First-principles data

Calculations on LaLu5IrSe2 [Amm2] with r²SCAN+SOC yield a cell volume per atom of 24.0 Å³/atom.
Calculations on Mg4Zn3O7 [R-3m] (R-3m order with 29% unlike pairs) with r2SCAN yield a cell volume per atom of 9.5 Å³/atom.
Calculations on CuGaTeS [Cc] ((001) biaxial strain, ε = +1%) with PET-MAD-S 1.6 (machine-learned potential) yield a cell volume per atom of 22.8 Å³/atom.
With SevenNet-l3i5 (machine-learned potential), we obtain for UPdSb2 [P4/nmm] (+3% biaxial strain in the (001) plane) a cell volume per atom of 23.5 Å³/atom.
With r2SCAN, we obtain for InAl5As3P3 [P3m1] (-0.75% uniaxial deformation along [11-20]) a cell volume per atom of 22.4 Å³/atom.
Calculations on Na2Zn2GeSn [P-6m2] with LDA yield a cell volume per atom of 19.4 Å³/atom.
Calculations on Ca2MgAg4Cd3 [P-4m2] with PET-MAD-S 1.6 (machine-learned potential) yield a cell volume per atom of 23.2 Å³/atom.
With PET-MAD-S 1.6 (machine-learned potential), we obtain for LiTaTe2 [P63/mmc] a cell volume per atom of 22.7 Å³/atom.
Calculations on α-nitrogen (N) (starting from the P213 structure) with rev-vdW-DF2 (remark: doubtful: two programs disagree under rev-vdW-DF2) yield a cell volume per atom of 21.4 Å³/atom.
Calculations on Ca2MnO4 [I4/mmm] with HSE06 (remark: not the ground state) yield a cell volume per atom of 11.5 Å³/atom.
Calculations on Pt3Al [Pm-3m] ((110) biaxial strain, ε = +0.8%) with vdW-DF3-opt2 yield a cell volume per atom of 15.0 Å³/atom.
Calculations on Cs2NiBr5 [P4/mmm] with HSE06 yield a cell volume per atom of 38.5 Å³/atom.